Al3Ni5 in #166
functional: r2SCAN
ρ: 6.85 g/cm3
formation energy with respect to competing phases: 34 meV/atom
crystal binding energy relative to isolated atoms: 4.78 eV/atom
density of states at the Fermi energy: 0.57 per eV per atom
experiment: Al3Ni5 (Cmmm): density 6.7 g/cm³

Eu2NiRh in Amm2
functional: r2SCAN
ρ: 8.21 g/cm3
formation energy with respect to competing phases: 64 meV/atom
crystal binding energy relative to isolated atoms: 3.89 eV/atom
density of states at the Fermi energy: 1.74 per eV per atom